Calculated properties

compound & symmetry & method & average distance from Te to its 5 nearest neighbors [angstrom] \\
\hline
ScCuSTe & C2/m & HSE06 & 2.813 \\